Relaxed structures from a DFT study of interstitial Zn in Al7BN8 (Cm)

They can include metastable forms and reference structures, such as a clean host or a free molecule. Learned potentials proposed many of the starting structures, and made any amorphous part.

A periodic cell (Al42B6N48Zn, charge -2), relaxed in r2SCAN with forces of up to 0.28 eV/Å left:
97
Lattice="9.7657 0 0.0055 4.8829 -9.1373 0.0027 -0.0177 0 -10.5579" pbc="T T T"
Al 4.873 -9.114 -10.529
N 7.993 -9.08 -10.494
Al 9.867 -9.121 -10.496
Al 9.733 -6.063 -10.509
N 8.009 -3.093 -10.451
Al 4.918 -3.004 -10.548
Al 9.901 -3.031 -10.516
Al 2.636 -4.497 -9.909
Al 7.392 -4.73 -9.796
N 10.561 -4.564 -9.756
Al 12.248 -7.565 -9.676
N 5.508 -7.614 -9.606
Al 7.412 -7.554 -9.591
N 10.377 -7.579 -9.62
N 5.522 -4.542 -9.633
Al 7.352 -1.563 -9.564
N 5.475 -1.529 -9.574
N 10.358 -1.486 -9.59
Al 2.48 -1.441 -9.611
N 8.393 -5.665 -8.474
N 3 -4.341 -8.056
Al 10.801 -4.726 -7.959
Al 9.679 -7.531 -7.888
Al 4.911 -4.492 -7.86
Al 4.965 -7.602 -7.836
N 12.816 -7.525 -7.798
Al 9.797 -1.515 -7.822
Al 4.882 -1.427 -7.812
N 7.811 -7.966 -7.711
N 7.881 -1.503 -7.722
N 2.971 -1.369 -7.749
Zn 8.383 -4.038 -7.555
N 10.368 -9.055 -6.975
Al 7.359 -6.297 -7.039
N 5.529 -6.037 -7.01
N 10.348 -3.14 -7.004
B 2.421 -0.063 -6.965
N 0.76 -0.028 -6.961
Al 12.205 -9.082 -6.897
N 10.708 -6.244 -6.943
Al 2.526 -2.953 -6.928
N 5.588 -2.918 -6.928
B 12.182 -6.531 -6.82
B 7.175 -2.775 -6.793
N 12.791 -6.096 -5.585
N 2.968 -0.026 -5.355
N 8.007 -6.055 -5.311
Al 4.955 -9.119 -5.215
Al 9.754 -9.095 -5.237
N 12.849 -9.041 -5.162
Al 4.869 -6.072 -5.246
Al 9.894 -6.084 -5.224
N 3.074 -3.081 -5.19
Al 4.944 -2.996 -5.182
Al 9.75 -3.032 -5.203
N 7.828 -2.902 -5.235
N 5.509 -7.584 -4.364
Al 7.377 -7.585 -4.379
N 5.483 -4.554 -4.361
Al 7.356 -4.551 -4.365
N 10.389 -7.606 -4.319
N 10.386 -4.543 -4.346
Al 2.473 -1.55 -4.312
N 5.464 -1.452 -4.298
N 10.358 -1.523 -4.323
Al 12.317 -7.47 -4.178
Al 2.545 -4.692 -4.244
Al 7.343 -1.383 -4.23
Al 4.865 -7.567 -2.588
N 7.94 -7.485 -2.582
N 7.944 -4.684 -2.557
Al 4.875 -4.581 -2.584
Al 9.877 -4.564 -2.551
Al 9.869 -7.593 -2.538
N 3.021 -1.547 -2.503
Al 4.927 -1.522 -2.525
Al 9.822 -1.468 -2.531
N 12.757 -7.955 -2.358
N 2.998 -4.202 -2.404
N 7.918 -1.429 -2.421
Al 12.33 -6.09 -1.889
N 5.723 -6.081 -1.763
B 7.361 -6.119 -1.809
N 5.537 -9.078 -1.694
Al 7.378 -9.059 -1.681
N 10.453 -6.078 -1.689
N 5.558 -3.059 -1.711
Al 7.397 -3.084 -1.679
N 10.563 -2.975 -1.709
B 2.49 -2.914 -1.703
N 5.681 -0.025 -1.672
B 7.35 -0.063 -1.626
N 7.863 -6.15 -0.349
N 3.052 -2.884 -0.165
N 12.962 -6.101 -0.059
Al 5.05 -6.101 -0.008
N 7.876 -0.043 -0.02

A periodic cell (Al42B6N48Zn, charge -1, atomic moments summing to 0.4 μB), relaxed in r2SCAN with forces of up to 0.25 eV/Å left:
97
Lattice="9.7657 0 0.0055 4.8829 -9.1373 0.0027 -0.0177 0 -10.5579" pbc="T T T"
Al 4.875 -9.118 -10.525
N 8.005 -9.084 -10.501
Al 9.88 -9.112 -10.497
Al 9.71 -6.057 -10.476
N 8.019 -3.088 -10.46
Al 4.923 -2.999 -10.548
Al 9.913 -3.038 -10.516
Al 2.645 -4.495 -9.875
Al 7.391 -4.722 -9.8
N 10.57 -4.564 -9.744
N 5.505 -7.618 -9.608
Al 7.411 -7.56 -9.594
N 10.381 -7.576 -9.606
Al 12.249 -7.559 -9.64
N 5.522 -4.538 -9.64
Al 7.358 -1.555 -9.578
N 5.48 -1.523 -9.582
N 10.365 -1.489 -9.598
Al 2.487 -1.448 -9.627
N 8.408 -5.665 -8.489
N 3.007 -4.349 -8.027
Al 9.683 -7.529 -7.876
Al 10.81 -4.726 -7.944
Al 4.921 -4.486 -7.866
Al 4.971 -7.605 -7.836
N 12.822 -7.506 -7.754
Al 9.8 -1.513 -7.83
N 2.975 -1.364 -7.764
Al 4.885 -1.424 -7.82
N 7.812 -7.962 -7.714
N 7.883 -1.502 -7.735
Zn 8.392 -4.03 -7.573
Al 7.368 -6.287 -7.052
N 10.369 -9.055 -6.973
N 5.535 -6.034 -7.02
N 10.348 -3.136 -7.004
B 2.42 -0.06 -6.975
N 0.762 -0.027 -6.964
Al 12.204 -9.091 -6.904
N 10.722 -6.239 -6.913
Al 2.522 -2.935 -6.94
N 5.589 -2.917 -6.933
B 12.187 -6.526 -6.765
B 7.172 -2.777 -6.807
N 12.794 -6.116 -5.477
N 2.96 -0.022 -5.359
Al 4.898 -6.072 -5.273
N 7.997 -6.058 -5.313
Al 4.954 -9.124 -5.22
Al 9.741 -9.102 -5.243
N 12.845 -9.066 -5.169
Al 9.875 -6.086 -5.216
N 3.07 -3.065 -5.202
Al 4.944 -2.994 -5.189
Al 9.736 -3.029 -5.211
N 7.819 -2.913 -5.244
N 5.493 -7.578 -4.36
Al 7.37 -7.586 -4.385
N 5.47 -4.561 -4.359
Al 7.35 -4.554 -4.374
N 10.372 -7.612 -4.311
Al 2.505 -4.624 -4.29
N 10.373 -4.541 -4.344
Al 2.47 -1.54 -4.319
N 5.461 -1.454 -4.301
N 10.356 -1.526 -4.325
Al 12.271 -7.549 -4.212
Al 7.339 -1.403 -4.238
Al 4.916 -7.605 -2.574
N 7.918 -7.491 -2.583
N 7.927 -4.678 -2.561
Al 9.852 -4.572 -2.551
Al 4.924 -4.547 -2.572
Al 9.838 -7.584 -2.533
N 3.027 -1.581 -2.51
Al 4.936 -1.508 -2.528
Al 9.831 -1.484 -2.534
N 12.788 -7.871 -2.397
N 3.026 -4.296 -2.448
N 7.923 -1.395 -2.428
N 5.695 -6.081 -1.773
B 7.347 -6.121 -1.808
Al 12.287 -6.09 -1.794
N 5.546 -9.103 -1.688
Al 7.385 -9.082 -1.68
N 10.578 -9.136 -1.68
N 10.43 -6.078 -1.672
Al 7.408 -3.063 -1.68
B 2.492 -2.952 -1.717
N 5.57 -3.037 -1.709
N 10.579 -3.002 -1.72
B 7.353 -0.026 -1.638
N 7.843 -6.15 -0.353
N 3.057 -2.911 -0.186
Al 5.049 -6.103 -0.001
N 12.957 -6.1 -0.027
N 7.877 -0.018 -0.036

A periodic cell (Al42B6N48Zn, charge -4), relaxed in r2SCAN with forces of up to 0.11 eV/Å left:
97
Lattice="9.7657 0 0.0055 4.8829 -9.1373 0.0027 -0.0177 0 -10.5579" pbc="T T T"
Al 4.89 -3.008 -10.553
Al 4.877 -9.097 -10.53
Al 9.855 -9.108 -10.508
N 7.985 -9.038 -10.485
Al 9.708 -6.033 -10.479
N 8.007 -3.087 -10.475
Al 9.898 -3.033 -10.477
Al 7.368 -4.71 -9.792
Al 2.594 -4.502 -9.794
Al 12.24 -7.559 -9.673
N 5.507 -4.528 -9.654
N 5.508 -7.595 -9.617
N 10.372 -7.578 -9.634
Al 7.429 -7.457 -9.556
N 10.513 -4.55 -9.639
Al 7.37 -1.572 -9.577
N 5.491 -1.523 -9.608
N 10.362 -1.459 -9.595
Al 2.488 -1.411 -9.595
N 8.143 -5.868 -8.599
N 3.068 -4.345 -8.008
Al 9.688 -7.551 -7.892
Al 4.947 -4.494 -7.862
Al 4.967 -7.607 -7.846
N 12.84 -7.56 -7.822
Al 9.836 -1.509 -7.807
Al 4.926 -1.413 -7.837
N 3.064 -1.343 -7.781
N 7.84 -8.025 -7.658
Al 10.623 -4.577 -7.736
N 7.896 -1.546 -7.738
Zn 8.364 -4.291 -7.38
N 10.404 -9.067 -6.971
Al 7.304 -6.392 -7.025
N 10.764 -6.298 -6.984
N 5.501 -6.055 -6.999
B 2.458 -0.094 -6.96
N 0.766 0 -6.964
Al 12.233 -9.109 -6.906
B 12.199 -6.553 -6.857
Al 2.677 -2.915 -6.917
N 5.576 -2.908 -6.941
N 10.657 -2.85 -6.924
B 7.174 -2.824 -6.87
N 12.794 -6.136 -5.594
N 7.943 -6.113 -5.297
Al 9.842 -5.991 -5.347
Al 9.74 -3.111 -5.345
N 7.793 -2.904 -5.268
N 2.972 -0.073 -5.33
Al 9.762 -9.08 -5.24
N 12.858 -9.046 -5.167
Al 4.862 -6.09 -5.238
Al 4.994 -2.988 -5.176
Al 0.081 -0.017 -5.22
N 3.151 -3.095 -5.147
N 5.498 -7.612 -4.356
Al 7.364 -7.627 -4.373
N 10.363 -7.552 -4.354
N 5.494 -4.564 -4.364
Al 7.361 -4.562 -4.406
N 10.416 -4.543 -4.338
Al 2.448 -1.597 -4.306
N 10.329 -1.57 -4.317
N 5.483 -1.432 -4.291
Al 12.292 -7.459 -4.208
Al 2.556 -4.699 -4.249
Al 7.36 -1.391 -4.249
Al 4.848 -7.562 -2.597
Al 9.862 -7.557 -2.565
N 7.934 -7.485 -2.591
N 7.944 -4.661 -2.603
Al 4.861 -4.58 -2.595
Al 9.88 -4.552 -2.566
N 3.013 -1.542 -2.481
Al 4.922 -1.51 -2.532
Al 9.819 -1.479 -2.535
N 12.74 -7.938 -2.367
N 2.994 -4.191 -2.387
N 7.911 -1.421 -2.426
Al 12.325 -6.061 -1.876
N 5.703 -6.074 -1.779
B 7.367 -6.098 -1.835
N 5.524 -9.075 -1.7
Al 7.367 -9.041 -1.669
N 10.448 -6.057 -1.674
N 5.548 -3.051 -1.718
Al 7.393 -3.083 -1.692
N 10.555 -2.978 -1.68
B 2.48 -2.918 -1.677
N 5.668 -0.005 -1.686
B 7.341 -0.049 -1.642
N 7.859 -6.097 -0.423
N 3.021 -2.892 -0.133
Al 5.037 -6.084 -0.013
N 12.939 -6.082 -0.038
N 7.874 -0.033 -0.034

A periodic cell (Al42B6N48Zn, charge -3, atomic moments summing to 0.5 μB), relaxed in r2SCAN with forces of up to 0.12 eV/Å left:
97
Lattice="9.7657 0 0.0055 4.8829 -9.1373 0.0027 -0.0177 0 -10.5579" pbc="T T T"
Al 4.876 -9.1 -10.521
Al 9.855 -9.112 -10.5
N 7.985 -9.043 -10.478
Al 9.712 -6.046 -10.5
N 8.003 -3.09 -10.472
Al 9.895 -3.033 -10.49
Al 7.343 -4.724 -9.845
Al 2.606 -4.5 -9.846
Al 12.235 -7.562 -9.672
N 10.522 -4.56 -9.681
N 5.488 -4.533 -9.654
N 5.503 -7.597 -9.606
N 10.366 -7.576 -9.625
Al 7.426 -7.467 -9.555
Al 7.362 -1.571 -9.572
N 5.483 -1.526 -9.595
N 10.359 -1.471 -9.588
Al 2.484 -1.414 -9.595
N 8.147 -5.836 -8.599
N 3.018 -4.342 -8.022
Al 9.686 -7.562 -7.884
Al 4.92 -4.498 -7.863
Al 4.958 -7.607 -7.837
N 12.816 -7.542 -7.807
Al 10.723 -4.613 -7.826
Al 9.826 -1.518 -7.805
N 3.038 -1.358 -7.762
Al 4.921 -1.428 -7.824
N 7.834 -8.015 -7.664
N 7.897 -1.531 -7.73
Zn 8.346 -4.229 -7.551
N 10.398 -9.069 -6.966
Al 7.309 -6.372 -7.028
N 10.716 -6.264 -6.966
N 5.499 -6.049 -6.996
B 2.453 -0.087 -6.955
N 0.766 -0.014 -6.959
Al 12.228 -9.101 -6.899
N 10.555 -2.951 -6.923
Al 2.62 -2.919 -6.905
N 5.606 -2.925 -6.94
B 12.175 -6.541 -6.842
B 7.217 -2.805 -6.845
N 12.777 -6.121 -5.593
N 7.987 -6.086 -5.317
Al 9.878 -6.059 -5.269
Al 9.767 -3.04 -5.252
N 7.835 -2.907 -5.264
N 2.976 -0.057 -5.333
Al 4.969 -9.134 -5.213
Al 9.764 -9.095 -5.234
N 12.863 -9.045 -5.163
Al 4.853 -6.081 -5.237
N 3.132 -3.087 -5.155
Al 4.985 -2.995 -5.182
N 5.507 -7.594 -4.359
Al 7.375 -7.607 -4.382
N 5.499 -4.562 -4.366
Al 7.369 -4.557 -4.401
N 10.396 -4.542 -4.35
N 10.382 -7.587 -4.33
Al 2.472 -1.575 -4.294
N 10.354 -1.535 -4.3
N 5.486 -1.447 -4.294
Al 12.309 -7.467 -4.191
Al 2.552 -4.695 -4.246
Al 7.362 -1.39 -4.244
Al 4.86 -7.566 -2.592
N 7.937 -7.484 -2.598
N 7.944 -4.664 -2.599
Al 4.869 -4.576 -2.594
Al 9.876 -4.554 -2.561
Al 9.864 -7.574 -2.548
N 3.021 -1.539 -2.479
Al 4.929 -1.513 -2.528
Al 9.823 -1.467 -2.52
N 12.751 -7.941 -2.361
N 2.995 -4.193 -2.395
N 7.916 -1.421 -2.425
Al 12.327 -6.069 -1.881
N 5.706 -6.075 -1.779
B 7.364 -6.106 -1.84
N 5.532 -9.072 -1.688
Al 7.374 -9.039 -1.665
N 10.451 -6.063 -1.686
N 5.553 -3.052 -1.716
Al 7.394 -3.08 -1.695
N 10.558 -2.976 -1.69
B 2.486 -2.915 -1.686
N 5.674 -0.012 -1.676
B 7.347 -0.049 -1.636
N 7.859 -6.116 -0.425
N 3.026 -2.884 -0.144
Al 5.03 -6.095 -0.017
N 12.938 -6.092 -0.045
Al 4.91 -3.002 0.002
N 7.873 -0.037 -0.026

A periodic cell (Al42B6N48Zn, charge -1, atomic moments summing to 0.6 μB), relaxed in r2SCAN with forces of up to 0.19 eV/Å left:
97
Lattice="9.7657 0 0.0055 4.8829 -9.1373 0.0027 -0.0177 0 -10.5579" pbc="T T T"
N 7.966 -9.108 -10.509
Al 9.847 -9.118 -10.51
Al 14.612 -9.128 -10.538
Al 4.97 -6.115 -10.548
N 12.84 -6.071 -10.504
Al 4.896 -3.037 -10.538
N 8 -3.014 -10.512
Al 9.903 -3.019 -10.497
Al 9.851 -6.071 -10.372
N 8.034 -6.019 -10.147
N 5.477 -7.63 -9.617
Al 7.365 -7.626 -9.557
N 10.406 -7.622 -9.576
Al 12.265 -7.581 -9.595
Al 2.527 -4.553 -9.606
N 5.478 -4.554 -9.632
N 10.437 -4.52 -9.566
Al 2.485 -1.475 -9.612
N 5.488 -1.531 -9.625
Al 7.367 -1.497 -9.611
N 10.369 -1.472 -9.603
Al 7.358 -4.463 -9.489
Al 4.951 -7.597 -7.83
Al 9.808 -7.63 -7.818
N 12.803 -7.471 -7.764
N 3.035 -4.682 -7.764
Al 4.938 -4.571 -7.835
Al 9.833 -4.524 -7.809
N 7.91 -1.602 -7.795
Al 4.937 -1.509 -7.842
Al 9.817 -1.522 -7.831
N 3.026 -1.398 -7.787
N 7.894 -7.769 -7.726
N 7.912 -4.363 -7.707
N 5.681 -9.136 -7.001
B 7.325 -9.135 -6.959
Al 12.243 -9.126 -6.964
N 5.546 -6.079 -6.981
Al 7.388 -6.056 -6.952
N 10.575 -6.089 -7.01
B 12.218 -6.091 -6.98
N 5.68 -3.034 -7.012
N 5.519 -0.001 -6.966
Al 2.481 -3.027 -6.949
B 7.327 -3.045 -6.932
N 10.406 -3.017 -6.945
N 12.748 -6.109 -5.405
N 7.795 -3.025 -5.421
N 2.936 -0.019 -5.404
Al 4.869 -6.102 -5.266
Al 0.075 -0.046 -5.266
Al 4.833 0 -5.255
N 8.027 -6.078 -5.237
Al 9.888 -6.085 -5.25
Al 9.686 -3.071 -5.226
N 3.146 -3.017 -5.242
Al 5.022 -3.031 -5.247
N 7.97 -0.004 -5.241
N 5.398 -7.64 -4.382
Al 7.291 -7.589 -4.413
Al 12.2 -7.643 -4.373
N 10.486 -4.56 -4.426
Al 2.559 -4.541 -4.407
N 10.331 -7.632 -4.342
N 5.444 -4.583 -4.343
Al 2.458 -1.557 -4.335
N 10.336 -1.569 -4.323
N 5.469 -1.485 -4.333
Al 7.348 -1.501 -4.343
Al 7.365 -4.649 -4.187
N 8.384 -3.77 -2.846
Al 10.106 -4.382 -2.652
Al 4.772 -7.755 -2.619
N 7.816 -7.73 -2.627
Al 9.731 -7.597 -2.575
Al 4.899 -4.592 -2.574
Al 9.719 -1.598 -2.562
Al 4.934 -1.525 -2.563
N 12.656 -7.698 -2.517
B 6.867 -6.401 -2.458
N 2.982 -4.444 -2.508
N 3.046 -1.684 -2.488
N 7.819 -1.173 -2.479
N 5.431 -6.248 -1.809
N 10.51 -9.098 -1.706
B 12.138 -9.048 -1.747
Al 12.209 -6.071 -1.675
N 10.283 -6.02 -1.678
N 5.556 -3.07 -1.715
B 2.492 -2.981 -1.663
Al 7.379 -2.787 -1.695
N 0.581 -0.063 -1.718
Al 2.423 -0.086 -1.684
N 10.704 -2.965 -1.639
Zn 8.057 -5.293 -1.459
N 12.737 -9.095 -0.08
N 3.041 -3.015 -0.079

A periodic cell (Al42B6N48Zn, charge -3, atomic moments summing to 0.6 μB), relaxed in r2SCAN with forces of up to 0.24 eV/Å left:
97
Lattice="9.7657 0 0.0055 4.8829 -9.1373 0.0027 -0.0177 0 -10.5579" pbc="T T T"
N 7.994 -9.088 -10.499
Al 9.908 -9.106 -10.52
Al 14.566 -9.124 -10.465
Al 4.955 -6.073 -10.512
Al 9.741 -6.08 -10.53
N 12.842 -6.108 -10.498
N 7.925 -2.974 -10.469
Al 9.809 -3.04 -10.512
Al 4.955 -3.004 -10.415
N 3.12 -2.973 -10.165
N 5.497 -7.599 -9.632
Al 7.361 -7.583 -9.594
N 10.378 -7.567 -9.617
Al 2.464 -4.605 -9.564
N 5.493 -4.564 -9.59
N 10.34 -4.575 -9.612
Al 7.357 -4.505 -9.591
N 5.544 -1.467 -9.59
N 10.377 -1.511 -9.628
Al 12.303 -7.709 -9.542
Al 2.472 -1.396 -9.468
Al 7.446 -1.368 -9.521
Al 4.822 -7.68 -7.875
Al 9.696 -1.448 -7.865
N 7.923 -7.714 -7.782
Al 9.843 -7.605 -7.839
Al 4.886 -4.611 -7.827
N 7.886 -4.506 -7.761
Al 9.793 -4.53 -7.825
Al 4.977 -1.495 -7.825
N 12.709 -7.28 -7.703
N 2.978 -4.658 -7.744
N 7.833 -1.862 -7.666
N 3.047 -1.31 -7.706
Al 12.324 -9.129 -7.155
N 5.716 -9.128 -6.984
N 10.439 -9.114 -6.978
N 5.482 -6.139 -6.99
Al 7.324 -6.13 -6.965
N 10.516 -6.049 -6.988
B 12.189 -6.033 -6.961
N 5.651 -3.094 -7.004
B 7.3 -3.123 -6.965
Al 2.464 -2.976 -6.997
N 10.383 -2.99 -6.995
B 2.454 -0.001 -6.926
N 12.691 -6.089 -5.405
N 7.829 -3.106 -5.362
N 2.94 -0.001 -5.402
N 12.894 -9.132 -5.325
Al 4.825 -6.107 -5.271
Al 9.795 -6.127 -5.27
Al 4.983 -3.063 -5.266
N 3.132 -3.048 -5.304
Al 9.715 -3.045 -5.275
Al 0.122 -0.007 -5.256
Al 4.829 -0.022 -5.284
N 7.931 -6.119 -5.228
Al 12.158 -4.559 -4.481
N 10.32 -7.653 -4.351
Al 12.216 -7.657 -4.416
N 10.259 -4.59 -4.387
N 5.528 -1.518 -4.418
Al 7.384 -1.498 -4.447
N 5.457 -7.595 -4.33
Al 7.336 -7.624 -4.335
N 5.452 -4.603 -4.35
Al 7.319 -4.615 -4.346
N 10.33 -1.553 -4.323
Al 2.467 -1.664 -4.216
N 3.316 -0.871 -2.755
N 3.028 -4.856 -2.693
B 2.309 -3.567 -2.651
N 12.775 -7.792 -2.579
Al 4.901 -7.627 -2.563
Al 9.75 -7.624 -2.576
Al 4.91 -4.577 -2.575
Al 9.703 -4.623 -2.592
Al 9.744 -1.51 -2.559
Al 5.075 -1.388 -2.637
N 7.84 -1.401 -2.578
N 7.849 -7.281 -2.481
N 7.799 -4.653 -2.493
B 12.223 -9.106 -1.77
N 5.519 -9.132 -1.677
N 10.624 -9.066 -1.718
Al 7.344 -8.857 -1.664
Al 12.201 -6.258 -1.666
N 5.649 -6.075 -1.706
N 10.365 -6.11 -1.711
B 7.288 -6.009 -1.719
N 10.277 -3.107 -1.746
N 5.428 -2.998 -1.695
Al 7.34 -2.995 -1.665
Zn 2.829 -2.266 -1.378
N 12.741 -9.113 -0.303
N 7.86 -6.035 -0.085

A periodic cell (Al42B6N48Zn, charge -2), relaxed in r2SCAN with forces of up to 0.20 eV/Å left:
97
Lattice="9.7657 0 0.0055 4.8829 -9.1373 0.0027 -0.0177 0 -10.5579" pbc="T T T"
N 7.974 -9.113 -10.505
Al 9.855 -9.122 -10.514
N 12.837 -6.073 -10.502
N 8.017 -3.038 -10.531
Al 9.916 -3.025 -10.504
Al 9.909 -6.082 -10.313
N 8.108 -6.061 -9.939
N 10.438 -7.652 -9.558
N 5.483 -7.628 -9.63
Al 12.287 -7.595 -9.59
N 5.486 -4.561 -9.644
Al 2.537 -4.55 -9.599
Al 2.489 -1.484 -9.613
N 5.492 -1.538 -9.641
Al 7.374 -1.506 -9.643
N 10.376 -1.478 -9.605
Al 7.366 -7.669 -9.509
Al 7.362 -4.454 -9.47
N 10.456 -4.505 -9.548
Al 4.935 -1.507 -7.854
Al 4.955 -7.602 -7.834
Al 9.807 -7.635 -7.81
N 12.813 -7.477 -7.759
N 3.043 -4.682 -7.762
Al 4.94 -4.572 -7.842
Al 9.822 -4.517 -7.794
N 7.912 -1.579 -7.837
Al 9.814 -1.531 -7.825
N 3.028 -1.413 -7.788
N 7.892 -7.806 -7.702
N 7.9 -4.339 -7.707
N 5.554 -6.081 -6.997
Al 7.399 -6.058 -6.976
N 10.585 -6.091 -7.02
B 12.224 -6.093 -6.982
N 5.661 -3.028 -7.039
N 0.794 -0.001 -7.002
N 5.515 -0.005 -6.959
Al 7.359 -0.003 -6.964
B 7.322 -9.119 -6.933
Al 2.463 -3.028 -6.944
B 7.316 -3.047 -6.943
N 10.388 -3.021 -6.913
N 7.756 -3.008 -5.488
N 7.809 -9.132 -5.38
N 12.744 -6.111 -5.412
Al 4.86 -6.097 -5.282
N 8.067 -6.07 -5.299
Al 9.91 -6.087 -5.257
Al 5.013 -3.011 -5.269
Al 0.071 -0.047 -5.263
Al 9.709 -9.126 -5.241
Al 9.623 -3.097 -5.159
N 3.133 -2.998 -5.244
N 7.966 -0.022 -5.236
Al 12.216 -7.653 -4.37
N 5.386 -7.635 -4.398
Al 7.286 -7.5 -4.37
N 5.397 -4.562 -4.391
N 10.504 -4.581 -4.407
Al 2.565 -4.53 -4.4
N 10.351 -7.629 -4.337
N 10.334 -1.562 -4.331
Al 2.446 -1.539 -4.335
N 5.465 -1.479 -4.333
Al 7.356 -1.545 -4.327
Al 7.326 -4.729 -4.17
N 8.398 -3.622 -3.051
Al 9.995 -4.405 -2.651
Al 4.788 -7.73 -2.631
N 7.862 -7.692 -2.604
Al 9.753 -7.586 -2.569
B 6.882 -6.238 -2.57
Al 4.891 -4.578 -2.611
Al 9.701 -1.601 -2.581
Al 4.943 -1.522 -2.563
N 12.662 -7.691 -2.509
N 2.989 -4.423 -2.501
N 3.044 -1.672 -2.486
N 7.808 -1.177 -2.448
N 5.408 -6.205 -1.836
N 10.514 -9.091 -1.703
B 12.15 -9.06 -1.738
Al 12.206 -6.051 -1.68
N 5.553 -3.073 -1.731
B 2.477 -2.994 -1.691
N 10.681 -2.985 -1.658
Al 7.394 -2.877 -1.738
Al 2.433 -0.057 -1.692
N 0.588 -0.05 -1.73
N 10.278 -6.014 -1.639
Zn 7.972 -5.505 -1.211
N 12.751 -9.095 -0.086
N 3.042 -3.019 -0.083
Al 14.642 -9.136 0.008
Al 4.984 -6.111 -0.013
Al 4.919 -3.044 0

A periodic cell (Al42B6N48Zn, charge -4), relaxed in r2SCAN with forces of up to 0.24 eV/Å left:
97
Lattice="9.7657 0 0.0055 4.8829 -9.1373 0.0027 -0.0177 0 -10.5579" pbc="T T T"
Al 9.934 -9.121 -10.524
Al 4.953 -6.088 -10.514
Al 9.751 -6.105 -10.547
N 12.844 -6.12 -10.485
N 7.935 -2.99 -10.491
N 3.136 -0.001 -10.535
Al 9.702 -0.007 -10.509
Al 5.04 -3.03 -10.322
N 3.233 -3.031 -9.965
N 5.497 -7.624 -9.653
N 10.385 -1.54 -9.662
Al 7.368 -7.607 -9.638
N 10.385 -7.584 -9.616
N 5.545 -4.612 -9.568
N 10.358 -4.585 -9.633
Al 7.398 -4.533 -9.588
N 5.58 -1.458 -9.564
Al 12.313 -7.721 -9.531
Al 2.482 -4.647 -9.511
Al 2.48 -1.429 -9.473
Al 7.473 -1.359 -9.516
Al 4.832 -7.667 -7.882
Al 9.714 -1.474 -7.879
N 7.92 -7.702 -7.835
Al 9.836 -7.616 -7.839
Al 4.895 -4.618 -7.815
N 7.906 -4.511 -7.758
Al 9.809 -4.542 -7.834
Al 4.965 -1.492 -7.809
N 12.723 -7.284 -7.67
N 2.986 -4.69 -7.696
N 7.853 -1.862 -7.664
N 3.031 -1.305 -7.715
Al 12.3 -9.124 -7.138
N 5.685 -9.13 -7.029
N 10.417 -9.118 -6.958
N 5.486 -6.139 -6.973
Al 7.33 -6.144 -6.967
N 10.516 -6.059 -6.989
N 5.658 -3.098 -7.01
B 7.32 -3.122 -6.968
Al 2.481 -2.984 -6.975
N 10.4 -3.006 -7.007
B 2.44 -0.006 -6.954
B 12.202 -6.027 -6.922
N 7.781 -9.11 -5.496
N 7.831 -3.126 -5.377
Al 4.989 -9.115 -5.29
N 12.881 -9.101 -5.326
Al 4.805 -6.098 -5.254
Al 9.801 -6.13 -5.27
N 12.672 -6.04 -5.343
Al 4.988 -3.062 -5.266
Al 9.712 -3.054 -5.291
N 3.148 -3.025 -5.289
N 7.93 -6.136 -5.225
Al 4.769 -0.047 -5.238
Al 7.418 -1.496 -4.47
N 10.311 -7.655 -4.36
Al 12.196 -7.634 -4.404
Al 7.304 -4.633 -4.35
N 10.239 -4.592 -4.39
N 5.584 -1.539 -4.444
N 10.267 -1.521 -4.39
Al 7.348 -7.672 -4.325
N 5.456 -7.592 -4.338
N 5.439 -4.599 -4.331
Al 2.375 -4.45 -4.344
Al 2.419 -1.694 -4.166
N 3.466 -0.601 -3.034
Al 5.088 -1.356 -2.686
N 12.785 -7.751 -2.573
Al 9.687 -7.694 -2.6
Al 4.915 -7.63 -2.569
N 2.957 -4.652 -2.575
Al 9.649 -4.687 -2.624
Al 4.847 -4.55 -2.562
B 1.976 -3.206 -2.558
Al 9.74 -1.528 -2.613
N 7.841 -1.402 -2.589
N 7.758 -4.657 -2.491
N 7.796 -7.279 -2.445
B 12.228 -9.083 -1.76
N 10.258 -3.161 -1.835
N 10.648 -9.074 -1.713
Al 7.362 -8.972 -1.721
Al 12.192 -6.184 -1.678
N 5.613 -6.056 -1.707
N 10.341 -6.148 -1.732
B 7.259 -6.021 -1.73
N 5.38 -2.965 -1.661
Al 7.314 -2.984 -1.679
N 0.641 -0.032 -1.721
Zn 3.079 -2.445 -1.222
N 12.76 -9.115 -0.314
N 7.868 -6.05 -0.087
Al 9.842 -3.064 -0.008
